Computed values

LiSbS2 in R-3, (4-1-32) surface, ending in half a plane of Li6Sb6S10 over S, from the bulk band edges by DFT-r2SCAN -> E$_{vac}$ − E$_{CBM}$ 4.4 eV